Calculated properties

orthorhombic InZnZrMg (Pmmm, #47) was studied in r²SCAN, where its electron occupation of the 4d subshell per zirconium atom equals 3.6, its barycentre of the filled part of the Zr 4d band referenced to the Fermi energy equals -1.55 eV, its electron occupation of the 3d subshell per zinc atom equals 10, its barycentre of the filled part of the Zn 3d band referenced to the Fermi energy equals -7.15 eV, its electron occupation of the 5s subshell per indium atom equals 1.4 and its barycentre of the filled part of the In 5s band referenced to the Fermi energy equals -5.97 eV.

Within r²SCAN+rVV10, Rb2RuCl4F2 (C2/m) is found to have a hole effective mass mh* normal to the (001) plane of 2.1 m0 and a m*h,b of 2.1 m0.

Within r²SCAN, hexagonal Sn2RuY6 (P-62m, #189) is found to have an average QTAIM atomic volume of Y of 19.4 Å3, an average QTAIM atomic volume of Ru of 44.0 Å3 and an average QTAIM atomic volume of Sn of 44.3 Å3.

Within r²SCAN, tetragonal Ag2MgCa2 (P4/mbm, #127) is found to have a shortest Ag–Ag bond length of 2.83 Å, a shortest Ca–Ag bond length of 3.05 Å and a shortest Mg–Ag bond length of 3.09 Å.

NiCuZnAl (P4mm) was studied in r²SCAN, where its shortest Ni–Al bond length equals 2.44 Å, its shortest Ni–Zn bond length equals 2.51 Å and its shortest Cu–Zn bond length equals 2.53 Å.

Within r²SCAN, orthorhombic SnGaCa4N2 (Amm2, #38) is found to have an average QTAIM atomic volume of Ca of 14.2 Å3, an average QTAIM atomic volume of Ga of 31.5 Å3, an average QTAIM atomic volume of Sn of 38.9 Å3 and an average QTAIM atomic volume of N of 20.1 Å3.

Within r²SCAN, Ti4FeAl2O (P-3m1) is found to have a ΔHf of -0.84 eV/atom.

monoclinic ScTl2F5 (C2/c, #15) was studied in HSE06, where its calculated electronic band gap equals 5.03 eV.

perovskite RhGdO3 was studied in r²SCAN, where its Néel temperature TN equals 2.6 K, its mean-field critical temperature equals 3.8 K, its Curie-Weiss temperature θCW equals -3.5 K, its spin-wave bandwidth equals 0.31 meV, its max. magnon speed equals 0.12 km s⁻¹ and its lowest spin-wave speed c_min equals 0.08 km s⁻¹.

monoclinic Nb2ZnSe4 (C2/m, #12) was studied in r²SCAN, where its absorptive part of the interband relative permittivity at 0.5 eV equals 15, its absorptive part of the interband relative permittivity at 0.75 eV equals 8.8, its absorptive part of the interband relative permittivity at 1 eV equals 5.5, its absorptive part of the interband relative permittivity at 1.25 eV equals 6.7, its absorptive part of the interband relative permittivity at 1.5 eV equals 7.3 and its absorptive part of the interband relative permittivity at 2 eV equals 5.5.

orthorhombic AlLa (Cmcm, #63) was studied in r²SCAN, where its absorptive part of the interband relative permittivity at 0.5 eV equals 56, its absorptive part of the interband relative permittivity at 0.75 eV equals 54, its absorptive part of the interband relative permittivity at 1 eV equals 52, its absorptive part of the interband relative permittivity at 1.25 eV equals 41, its absorptive part of the interband relative permittivity at 1.5 eV equals 29 and its absorptive part of the interband relative permittivity at 2 eV equals 26.

monoclinic Sn5SrTe6 (C2/m, #12) was studied in r²SCAN+rVV10, where its shortest Sn–Te bond length equals 3.14 Å and its shortest Sr–Te bond length equals 3.26 Å.

Within r²SCAN+rVV10, monoclinic PuSmRb2Te4 (P2/m, #10) is found to have an average volume per atom of 38.3 Å³/atom.

Within HSE06, tetragonal Li2KAsS4 (I-42m, #121) is found to have a calculated minimum direct band gap of 2.96 eV and a calculated band gap with SOC of 2.95 eV.

Within r²SCAN, tetragonal ZnCdMg6O8 (P4/mmm, #123) is found to have a Vzz(Cd) of 7.82 ×10²¹ V/m², a cadmium electric field gradient (EFG) asymmetry parameter of 0.00, a Vzz(Zn) of -0.45 ×10²¹ V/m², a zinc electric field gradient (EFG) asymmetry parameter of 0.00, an absolute value of eQV_zz/h at the zinc nucleus of 1.34 MHz and a max. NQR freq. (Zn) of 0.402 MHz.

tetragonal Am3Si6N11 (P4bm, #100) was studied in r²SCAN, where its energy separation between the spin-up and spin-down valence band maxima equals 0.97 eV and its opposite-spin conduction band edge above the CBM equals 2.44 eV.

Within r²SCAN, cubic NpRa2NaO6 (Fm-3m, #225) is found to have an average volume per atom of 16.4 Å³/atom.

Within r²SCAN+rVV10, Tl3Ba2USe6 (C2/m) is found to have a magnitude of the U spin magnetic moment with spin-orbit coupling of 1.24 Bohr magnetons.

rhombohedral Sn4Mg3 (R-3m, #166) was studied in r²SCAN, where its absorptive part of the interband relative permittivity at 0.5 eV equals 74, its absorptive part of the interband relative permittivity at 0.75 eV equals 25, its absorptive part of the interband relative permittivity at 1 eV equals 15, its absorptive part of the interband relative permittivity at 1.25 eV equals 7.9, its absorptive part of the interband relative permittivity at 1.5 eV equals 4.8 and its absorptive part of the interband relative permittivity at 2 eV equals 3.8.

Within HSE06, rhombohedral Ag2SrLi2Sb2 (R-3m, #166) is found to have a calculated band gap with SOC of 0.00 eV.

Within r²SCAN+U shifted to the HSE06 gap, trigonal VMnAsO6 (P-31c, #163) is found to have a n(E ⊥ c) at 589 nm of 3.10 and a refractive index at 589 nm for light polarized along c of 3.07.

2H-NbLiS2 was studied in r²SCAN, where its electron occupation of the 4d subshell per niobium atom equals 4.2, its centroid of the occupied Nb 4d PDOS (E_VBM = 0) equals -3.61 eV, its electron occupation of the 3p subshell per sulfur atom equals 4.7 and its centroid of the occupied S 3p PDOS (E_VBM = 0) equals -4.63 eV.

Within r²SCAN, monoclinic Ti4CN (P2/m, #10) is found to have a Vzz(C) of 0.21 ×10²¹ V/m², a carbon electric field gradient (EFG) asymmetry parameter of 0.39, a Vzz(N) of -0.25 ×10²¹ V/m², a nitrogen electric field gradient (EFG) asymmetry parameter of 0.08, an absolute value of eQV_zz/h at the nitrogen nucleus of 0.122 MHz and a max. NQR freq. (N) of 0.094 MHz.

Within HSE06, monoclinic MnPb2SrCl8 (P2/m, #10) is found to have a calculated electronic band gap of 4.47 eV.

Within r²SCAN, orthorhombic Ca2SrBa5 (Cmcm, #63) is found to have a ΔHf of 0.05 eV/atom.

Y3Ag4Al4 (Immm) was studied in r²SCAN, where its hyperbolic window width equals 0.00 eV and its average interband ε₂ between 800 and 2500 nm equals 35.

Within r²SCAN+rVV10, rhombohedral UBrClF (R3m, #160) is found to have a largest sphere-integrated spin magnetic moment of 2.49 Bohr magnetons.

monoclinic C6H6BNO4 (P21/c, #14) was studied in r²SCAN+rVV10, where its absolute value of eQV_zz/h at the nitrogen nucleus equals 1.39 MHz and its max. NQR freq. (N) equals 1.09 MHz.

Within r²SCAN, Y5Ir2 (C2/c) is found to have a C11 of 93.4 GPa, a C12 of 52.7 GPa, a C13 of 55.4 GPa, a C22 of 102 GPa, a C23 of 60.8 GPa and a C33 of 109 GPa.

Within r²SCAN + SOC, monoclinic (C12H10O4N2)Cl2 (C2, #5) is found to have a valence-band spin splitting Δv of 19 meV and a conduction-band spin splitting of 0.00 meV.

LuFe4Al8 (I4/mmm) was studied in r²SCAN, where its bulk modulus K equals 122 GPa.

Within r²SCAN+rVV10 shifted to the HSE06 gap, orthorhombic PuNa2Cl5 (Cmcm, #63) is found to have an optical absorption edge at 1 μm⁻¹ (direct transitions only) of 3.77 eV, a calculated E_onset − Eg of 0.16 eV, an optical absorption edge at 10 μm⁻¹ (direct transitions only) of 6.19 eV, an optical absorption coefficient for vertical transitions at a wavelength of 589 nm of 0.00 per μm and an ideal solar cell efficiency η (thickness L = 0.5 μm, direct absorption) of 0.2 %.